2×1 reconstruction of the clean Si(001) surface, reaction GeH3C4H9(g) → GeH2C4H9* + H* (dissociative adsorption) at facing atoms of two dimer rows (bare Si and bare Si), lateral cell area of 2.36 nm² | r2SCAN+rVV10 (remark: not checked against measurements) | E_ads before reaction (negative = bound) -0.86 eV | energy of reaction, from isolated reactants to product -2.26 eV
hydroxylated α-cristobalite SiO2(101) (single silanols, 4.9 OH/nm²), reaction In-O-H* + SiCl4 → In-O-SiCl3* + HCl (next cycle's ligand exchange; following O-H* + InMe3 → O-InMe2* + CH4 and then O-InMe2* + H2O → O-InMe(OH)* + CH4 and then O-InMe(OH)* + H2O → O-In(OH)2* + CH4; the grafted In is bonded to one O and one OH of the surface), lateral cell size 1.63 nm² | HSE06-D3(BJ)//r2SCAN+rVV10 with a ωB97M-V cluster correction (remark: not checked against measurements; the starting surface has a lower form) | adsorption energy E_ads of the reactant (negative = exothermic) -0.56 eV
Ge(111), with one F on each top Ge atom, etch step (*Ge)GeF3 + HCl(g) → *GeH + GeClF3(g) (HCl breaking the last Ge-Ge back bond; once the site has reacted with 2 F2), 1.25 nm² cell | r2SCAN+rVV10 (remark: not checked against measurements; an adsorbed atom starts beneath the surface) | E_ads before reaction (negative = bound) -0.30 eV | best-site net reaction energy including product desorption, relative to the separated reactants -0.18 eV
β-Si3N4(0001) with F and NH coverages of 6.0 and 6.0 nm⁻², etch step (*N)SiF3 + H2O(g) → *NH + SiF3(OH)(g) (H2O breaking the last Si-N back bond; once the site has reacted with 2 HF), 1.50 nm² slab model | HSE06-D3(BJ)//r2SCAN+rVV10 with a ωB97M-V cluster correction (remark: not checked against measurements) | adsorption energy E_ads before reaction (negative = exothermic) -0.44 eV | overall reaction energy (isolated reactants to isolated products) -0.42 eV | E(adsorbed products) − E(separated reactants) -0.71 eV | desorption energy of the gas-phase product 0.29 eV
dimerized Si0.5Ge0.5(100) with OH at the Si end and H at the Ge end of each dimer, on alternating sides of the row, etch step (*Ge)(*GeH)(*Si)Si(OH) + HCl(g) → (*GeH)(*Si)SiCl(OH) + *GeH (HCl breaking the Si-Ge back bond), Si site with initial bond lengths Si–O 1.66 Å, Si–Si 2.36 Å, Si–Ge 2.39 and 2.47 Å, cleavage of the 2.39 Å bond, 1.22 nm² surface cell | RPBE//r2SCAN+rVV10 (remark: not checked against measurements; one random arrangement of the alloy) | adsorption energy E_ads before reaction (negative = exothermic) -0.15 eV | ΔE_rxn from isolated reactants to product 0.22 eV
am-HfO2 with 6.7 F per nm² of surface, ligand transfer F* + SiCl3(CH3) → Cl* + SiFCl2(CH3), which hands Cl to a top Hf atom (originally bonded to 5 F and 1 O), A = 1.19 nm² per surface cell | HSE06-D3(BJ)//r2SCAN+rVV10 (remark: not checked against measurements; one patch of a glass that a learned potential made; the surface is metastable, as it has a lower form) | E_ads before reaction (negative = bound) -0.84 eV | overall reaction energy, separated reactants to separated products -0.28 eV | reaction energy to the adsorbed products, referenced to the separated reactants, excluding desorption -0.81 eV | E_des of the gaseous product 0.53 eV
bare zinc-blende ZnS(110), etch step XeF2(g) → F (on 1 Zn) + XeF (on 1 S) (XeF2 breaking its Xe-F bond), 1.22 nm² cell | r2SCAN+rVV10 (remark: not checked against measurements) | E_ads before reaction (negative = bound) -0.66 eV | reaction energy referenced to the separated reactants -0.57 eV
(0001) face of AlN with 0.75 F per topmost Al atom, etch step *AlF + HCl(g) → *AlF-Cl + H (on 1 N), where Cl is shared with Al (HCl splitting its H-Cl bond), at a site with one Al that starts bonded to F at 1.67, N at 1.91, N at 1.93 and N at 1.93 Å, 1.00 nm² cell | HSE06-D3(BJ)//r2SCAN+rVV10 (remark: not checked against measurements; the polar slab has an unscreened field) | adsorption energy E_ads before reaction (negative = exothermic) -1.20 eV
F-terminated α-Al2O3(0001) (10.2 F/nm²), ligand transfer F* + BBr3 → Br* + BFBr2, which hands Br to a top Al atom (originally bonded to 2 O and 2 F), A = 1.37 nm² per surface cell | r2SCAN+rVV10 (remark: not checked against measurements; the starting site has a lower form) | E_ads before reaction (negative = bound) -0.57 eV | overall reaction energy, separated reactants to separated products -0.49 eV | reaction energy to the adsorbed products, referenced to the separated reactants, excluding desorption -0.99 eV | E_des of the gaseous product 0.49 eV
H-covered Ge(001)-2×1, reaction Ga(CH3)3(g) + H* → Ga(CH3)2* + CH4(g) (exchange with a surface group; the two bonds swap partners) at a surface Sn atom next to Ge, 2.56 nm² cell | ωB97M-V//r2SCAN+rVV10 with a CCSD(T) cluster correction (remark: not checked against measurements) | E_ads before reaction (negative = bound) -0.60 eV | reaction energy ΔE, separated reactants → separated products -1.27 eV | reaction energy to the adsorbed product state, referenced to the separated reactants, before desorption -1.42 eV | product desorption energy 0.15 eV
clean InN(11-20), reaction Mg(C5H5)2(g) → MgC5H5* + C5H5* (dissociative adsorption; MgC5H5 goes to the N atom and C5H5 to the In atom) at two top atoms that face each other across a trough (bare In and bare N), 1.40 nm² cell | HSE06-D3(BJ)//r2SCAN+rVV10 (remark: not checked against measurements) | E_ads before reaction (negative = bound) -2.33 eV | energy of reaction, from isolated reactants to product -0.99 eV